CaMg₂Ag₂Ge₃ (P-4m2, #115) / DFT (r2SCAN) / formation enthalpy -0.30 eV per atom